MnSrP (P4/nmm) by DFT-HSE06 => theoretical E_gap 0.00 eV